Computed values

DFT (r2SCAN) predicts that interstitial O at the coincidence interface of Si-terminated NiSi2(111) with Ti-terminated TiN(111) (interfacial solute density of one atom per 0.88 nm², 7:12 surface cells in coincidence at 10.9°, TiN side strained by -2.8% and -2.8%) (remark: not checked against measurements; an idealized interface, with no sites tried inside the TiN; the conductor would break within itself first) has an interstitial-solute segregation energy to the NiSi2 fracture surface from bulk NiSi2 (negative for favorable segregation) of -1.43 eV.